- Rb2In3 [#139]: DFT (r2SCAN) Rb phonon band center 56 cm-1, In phonon band center 86 cm-1
- ZnS [P3m1]: DFT (r2SCAN) Zn phonon band center 151 cm-1, S phonon band center 277 cm-1